Simulation summary

r²SCAN predicts that tetragonal PbZn₃S₄ (I4̄2m) has a heat of formation of -0.78 eV atom⁻¹.

DFT-LDA gives tetragonal Ga₄PAs₂Sb (I4̄) a heat of formation of -0.27 eV atom⁻¹.

PET-OMat-S (machine-learned potential) predicts that tetragonal BaCuGa₃ (I4mm) has a heat of formation of -0.35 eV atom⁻¹.

GGA-PBEsol gives cubic dipotassium hexafluorotitanate (Fm3̄m) a heat of formation of -3.26 eV atom⁻¹.